Calculated properties

[r2SCAN] Cs4Li3AgTi2Te8 in C2, -1% biaxial strain in the (001) plane (remark: doubtful: the k-points may have missed a band edge, or a crossing of bands): mean electron effective mass = 2.07 m_e
[PBEsol] ordered In0.125Ga0.125Al0.75P in Cm, monoclinic (remark: doubtful): mean electron effective mass = 0.39 m_e
[PBEsol] HgB2GeO6 in R-3: mean electron effective mass = 0.46 m_e
[r2SCAN] Ba4HgPb2 in R-3m, rhombohedral: mean electron effective mass = 0.49 m_e
[r2SCAN+rVV10] Pb2CdBeS4 in P3m1: mean electron effective mass = 1.00 m_e
[LDA] Cd5SnS5Se in Cm, monoclinic: mean electron effective mass = 0.35 m_e
[SCAN] InAl6BN8 in P3m1, trigonal: mean electron effective mass = 0.60 m_e
[AM05] CsOsF6 in R-3m, rhombohedral, +1% uniaxial strain along [1-100] (remark: doubtful): mean electron effective mass = 5.44 m_e
[LDA] C5H13O3P in P21/c, monoclinic, at 2 GPa: mean electron effective mass = 0.79 m_e
[HISS] triclinic Mg2V2O7, -1% uniaxial strain along [010] (remark: doubtful: the cell isn't fully relaxed): mean electron effective mass = 4.85 m_e
[optB88-vdW] CH4As2O in P-421m, at 3 GPa (remark: doubtful): mean electron effective mass = 0.70 m_e
[r2SCAN+D3(BJ)] InSbSSe2 in P3m1, trigonal, -0.5% uniaxial strain along [11-20]: mean electron effective mass = 0.18 m_e
[SG4] alpha-PbO in P4/nmm, +6.75% shear strain between [100] and [001]: mean electron effective mass = 0.33 m_e
[r2SCAN] SiO2 in P6322, hexagonal, -0.8% uniaxial strain along [11-20]: mean electron effective mass = 0.57 m_e; vs experiment: SiO2 (amorphous): electron mass 0.5 m_e (film, tunnelling effective mass, thermally grown thin oxide, Fowler-Nordheim tunnelling)
[r2SCAN] GaAl4BP6 in Cm, monoclinic, +3% uniaxial strain along [010], other dimensions held: mean electron effective mass = 0.37 m_e
[WC] AlH3 in R-3c: mean electron effective mass = 0.32 m_e